Calculations on AlRh₂Si (space group #123) with r²SCAN yield a formation energy of -0.88 eV/atom.